r²SCAN predicts that the Nb-Ni compound Nb3Ni2 (space group P63/mmc) (on the lattice of Nb3Pt2) has a density of states within about 0.2 eV of the Fermi level of 1.237 states/eV per atom, a shear modulus (Hill average) of 27.61 GPa, a Young's modulus (Hill average) of 74.35 GPa, an elastic constant C11 of 107.3 GPa, an elastic constant C12 of 70.55 GPa and an elastic constant C13 of 63.42 GPa.

WC gives magnesium lanthanum iron antimonide (MgLaFe2Sb2) (space group P-3m1) a density of states within about 0.2 eV of the Fermi level of 1.158 states/eV per atom, a spin polarisation near the Fermi level of -38.57 % and a largest spin moment on one atom of 1.804 μB.